Simulation summary

a single Co adatom on Cu(111) with Ag in a quarter of its top layer | transition-state theory on r2SCAN+rVV10 (remark: not checked against measurements; the added element's arrangement is assumed) | hopping rate per path in the easiest direction at 25 °C: 71000 s⁻¹ | hopping rate per path in the easiest direction at 100 °C: 2.6e+06 s⁻¹ | hopping rate per path in the easiest direction at 250 °C: 1.6e+08 s⁻¹ | hopping rate per path in the easiest direction at 400 °C: 1.5e+09 s⁻¹